First-principles data

crystal  system  theory  remark  transition level above valence band of Si0.25Ge0.75 (+1/0) [eV]  transition level above valence band of Si0.25Ge0.75 (0/-1) [eV]
an O vacancy with added H near the interface of SiO2 on relaxed Si0.25Ge0.75(001)  0.0 Å into the amorphous SiO2 from interface 1  HSE06  one site in one model; a metastable level; this method missed its lab check  0.53  0.10